DFT results

formula, symmetry, theory, remark, result
BiCu₂Sc₅, "P4/mmm, No. 123", DFT-r2SCAN, -, energy of formation -0.32 eV/atom
tetragonal MgF₂(100) deposited on chalcopyrite CuBS₂(103), -, r2SCAN+rVV10, -, work of separation 0.364 J/m²; shortest distance across 1.47 Å; interface dipole -0.185 eV
fcc Pt(110)/orthorhombic LaOS(110) interface, -, r2SCAN+rVV10 with HSE06 band edges, this method failed a lab check: a barrier's change between two metals on one substrate, electron barrier 2.04 eV; hole barrier 0.471 eV
tetragonal Ba₂Nb₅O₉(001) deposited on cubic BaSnO₃(100), -, r2SCAN+rVV10, -, shortest distance across 2.14 Å; interface dipole -1.07 eV